1. Pt2CoNi2Al5 (C2/m), -1.6% uniaxial strain along [010]: WC electronic DOS in a window of about ±0.2 eV centered on the Fermi energy 0.435 states/eV per atom